{"compound": "complex formed between CoCl₂ and CH₃ prior to the gas-phase abstraction yielding CoCl and CH₃Cl", "system": "triplet", "method": "r2SCAN-D4//ωB97X-D3(BJ)", "remark": "not checked against measurements; spin-contaminated", "ΔH(298 K) relative to separated reactants [kJ/mol]": -129.5}
{"compound": "the product complex of the gas-phase ligand exchange SiCl4 + Al(C2H5)3 → SiCl3CH2CH3 + Al(C2H5)2Cl", "system": "singlet", "method": "PW6B95-D3(BJ)//ωB97X-D3(BJ)", "remark": "not checked against measurements", "ΔH(298 K) relative to separated reactants [kJ/mol]": -152.8}
{"compound": "the product complex of the gas-phase ligand exchange MoO2Cl2 + AlH(CH3)2 → MoH(O)2Cl + Al(CH3)2Cl", "system": "singlet", "method": "ωB97M-V//ωB97X-D3(BJ)", "remark": "not checked against measurements", "ΔH(298 K) relative to separated reactants [kJ/mol]": -158.1}
{"compound": "intermediate of the gas-phase ligand exchange Ru(C2H5)Cp(CO)2 + AlH3 → RuH(C2H5)(CO)2 + AlH2Cp", "system": "singlet, with both the old and the new bonds", "method": "r2SCAN-D4//ωB97X-D3(BJ)", "remark": "not checked against measurements", "ΔH(298 K) relative to separated reactants [kJ/mol]": -78.3}
{"compound": "complex formed between MoO₂Cl₂ and SiCl₃ prior to the gas-phase abstraction yielding MoO₂Cl and SiCl₄", "system": "doublet", "method": "r2SCAN-D4//ωB97X-D3(BJ)", "remark": "not checked against measurements", "ΔH(298 K) relative to separated reactants [kJ/mol]": -10.1}
{"compound": "an intermediate of the gas-phase ligand exchange InCp + AlH3 → InH + AlH2Cp", "system": "singlet, with both the old and the new bonds", "method": "r2SCAN-D4//ωB97X-D3(BJ)", "remark": "not checked against measurements", "ΔH(298 K) relative to separated reactants [kJ/mol]": -62.3}
{"compound": "encounter complex for gas-phase formation of Rh(N(CH₃)₂)(PF₃)₂ and SiH₃Cl from RhCl(PF₃)₂ and SiH₃N(CH₃)₂ by ligand exchange", "system": "singlet", "method": "r2SCAN-D4//ωB97X-D3(BJ)", "remark": "not checked against measurements", "ΔH(298 K) relative to separated reactants [kJ/mol]": -118.5}
{"compound": "product complex (PC) for the ligand exchange GaF₃(g) + AlI₃(g) → GaF₂I(g) + AlFI₂(g)", "system": "singlet", "method": "r2SCAN-D4//ωB97X-D3(BJ)", "remark": "not checked against measurements", "ΔH(298 K) relative to separated reactants [kJ/mol]": -270.8}
{"compound": "the product complex of the gas-phase protolysis RhCp(CO)2 + HCl → RhCl(CO)2 + CpH", "system": "singlet", "method": "ωB97M-V//ωB97X-D3(BJ)", "remark": "not checked against measurements", "ΔH(298 K) relative to separated reactants [kJ/mol]": -19.8}
{"compound": "the reactant complex of the gas-phase ligand exchange Ru(C2H5)Cp(CO)2 + AlCl3 → Ru(C2H5)Cl(CO)2 + AlCpCl2", "system": "singlet", "method": "PW6B95-D3(BJ)//ωB97X-D3(BJ)", "remark": "not checked against measurements", "ΔH(298 K) relative to separated reactants [kJ/mol]": -59.3}
{"compound": "product complex (PC) for the ligand exchange ScBr₃(g) + AlI₃(g) → ScBr₂I(g) + AlBrI₂(g)", "system": "singlet", "method": "r2SCAN-D4//ωB97X-D3(BJ)", "remark": "not checked against measurements", "ΔH(298 K) relative to separated reactants [kJ/mol]": -143.3}
{"compound": "reactant complex of the gas-phase ligand exchange Nb((CH3)3CN)(N(CH3)2)3 + BH3 → NbH((CH3)3CN)(N(CH3)2)2 + BH2N(CH3)2", "system": "singlet", "method": "PBE0-D3(BJ)//ωB97X-D3(BJ)", "remark": "not checked against measurements", "ΔH(298 K) relative to separated reactants [kJ/mol]": -173.3}